DFT results

Task: estimate the r²SCAN with HSE06 band edges result for O vacancy in BiCuW2O8 (P-1) (site 2i at 0.5 0.73 0.92).
Answer: no. of unpaired e⁻ (charge +2) 0.00, no. of unpaired e⁻ (charge +1) 1, no. of unpaired e⁻ (charge 0) 0.00, no. of unpaired e⁻ (charge -1) 1 and no. of unpaired e⁻ (charge -2) 0.00

Task: estimate the r²SCAN+rVV10 with HSE06 band edges result for interstitial Te in Cd3ZnTe4 (P-43m).
Answer: no. of unpaired e⁻ (charge +1) 1 and no. of unpaired e⁻ (charge 0) 0.00

Task: estimate the r²SCAN with HSE06 band edges result for a substitutional N impurity at the S site in sodium lutetium sulfide (R-3m).
Answer: no. of unpaired e⁻ (charge +2) 1, no. of unpaired e⁻ (charge +1) 0.00, no. of unpaired e⁻ (charge 0) 1 and no. of unpaired e⁻ (charge -1) 0.00

Q: What does r²SCAN with HSE06 band edges give for a Mg vacancy in copper magnesium tin selenide (I-4) (remark: further charges may be stable)?
A: The no. of unpaired e⁻ (charge 0) is 0.00, the no. of unpaired e⁻ (charge -1) is 1 and the no. of unpaired e⁻ (charge -2) is 0.00.

Q: What does r²SCAN with HSE06 band edges give for a substitutional Mg impurity at the Al site in aluminum tantalate (C2/m)?
A: The no. of unpaired e⁻ (charge +1) is 0.00, the no. of unpaired e⁻ (charge 0) is 1 and the no. of unpaired e⁻ (charge -1) is 0.00.

Task: estimate the r²SCAN with HSE06 band edges result for a Zn-on-Sn antisite defect in LiNbO3-type zinc metastannate (remark: further charges may be stable).
Answer: no. of unpaired e⁻ (charge 0) 2, no. of unpaired e⁻ (charge -1) 1 and no. of unpaired e⁻ (charge -2) 0.00

Q: What does r²SCAN+rVV10 with HSE06 band edges give for a Ca vacancy in strontium calcium telluride (SrCa3Te4) (Cmmm) (crystallographic site 4f, (x, y, z) = (0.25, 0.25, 0.5))?
A: The no. of unpaired e⁻ (charge -1) is 1 and the no. of unpaired e⁻ (charge -2) is 0.00.

Task: estimate the r²SCAN+rVV10 with HSE06 band edges result for a substitutional Cr impurity at the Hg site in Hg3Se2Cl2 (I213) (remark: further charges may be stable).
Answer: no. of unpaired e⁻ (charge +1) 3

Task: estimate the r²SCAN with HSE06 band edges result for a S vacancy in wurtzite-stannite Cu2MgSiS4 (at (0, 0.36, 0.89), Wyckoff 2a) (remark: further charges may be stable).
Answer: no. of unpaired e⁻ (charge +2) 0.00, no. of unpaired e⁻ (charge 0) 0.00, no. of unpaired e⁻ (charge -1) 1 and no. of unpaired e⁻ (charge -2) 0.00

Task: estimate the r²SCAN with HSE06 band edges result for a substitutional F impurity at the S site in Na2Ba2UO2S4 (P-1) (2i site at (0.32, 0.66, 0.82)).
Answer: no. of unpaired e⁻ (charge +1) 0.00 and no. of unpaired e⁻ (charge 0) 1

Q: What does r²SCAN+rVV10 with HSE06 band edges give for a K vacancy in K3BAs2 (C2/c) (on the 4e position, fractional coordinates 0, 0.15, 0.25) (remark: further charges may be stable)?
A: The no. of unpaired e⁻ (charge 0) is 1 and the no. of unpaired e⁻ (charge -1) is 0.00.

Task: estimate the r²SCAN+rVV10 with HSE06 band edges result for an O vacancy in mercury(II) hydroxide nitrate (P21/c) (on the 4e position, fractional coordinates 0.44, 0.2, 0.5) (remark: further charges may be stable).
Answer: no. of unpaired e⁻ (charge +2) 0.00, no. of unpaired e⁻ (charge +1) 1 and no. of unpaired e⁻ (charge 0) 0.00

Q: What does r²SCAN with HSE06 band edges give for As on N's site in Mg2AsN3 (Cmc21) (site 8b at 0.15 0.19 0.41) (remark: further charges may be stable)?
A: The no. of unpaired e⁻ (charge +4) is 0.00, the no. of unpaired e⁻ (charge +3) is 1, the no. of unpaired e⁻ (charge +1) is 1, the no. of unpaired e⁻ (charge 0) is 0.00 and the no. of unpaired e⁻ (charge -2) is 0.00.

Task: estimate the r²SCAN+rVV10 with HSE06 band edges result for a substitutional F impurity at the O site in HTeO3 (Pna21) (at (0.05, 0.55, 0.41), Wyckoff 4a).
Answer: no. of unpaired e⁻ (charge +1) 0.00, no. of unpaired e⁻ (charge 0) 1 and no. of unpaired e⁻ (charge -1) 0.00

Task: estimate the r²SCAN+rVV10 with HSE06 band edges result for a Se vacancy in silver magnesium aluminum selenide (AgMg2AlSe4) (I-42m).
Answer: no. of unpaired e⁻ (charge +2) 0.00, no. of unpaired e⁻ (charge 0) 0.00 and no. of unpaired e⁻ (charge -1) 1

Task: estimate the r²SCAN with HSE06 band edges result for a substitutional Li impurity at the Zn site in copper zinc indium sulfide (Cu2ZnIn2S5) (Cm).
Answer: no. of unpaired e⁻ (charge 0) 1 and no. of unpaired e⁻ (charge -1) 0.00